Computed values

With DFT-r2SCAN, we obtain for Ag2GeAsSe4 (No. 1) an interband ε2 (3 eV) of 14 and an interband ε2 (5 eV) of 8.3.
With DFT-r2SCAN, we obtain for Sr3Zn4Al4 (No. 217) an interband ε2 (3 eV) of 14 and an interband ε2 (5 eV) of 3.9.
With DFT-r2SCAN, we obtain for Cu2PtGa (No. 11) an interband ε2 (0.5 eV) of 71, an interband ε2 (0.75 eV) of 44, an interband ε2 (1 eV) of 40, an interband ε2 (1.25 eV) of 34, an interband ε2 (1.5 eV) of 27 and an interband ε2 (2 eV) of 17.
Calculations on Zn4GaAl7 (No. 164) with DFT-r2SCAN yield an interband ε2 (3 eV) of 8.4 and an interband ε2 (5 eV) of 1.4.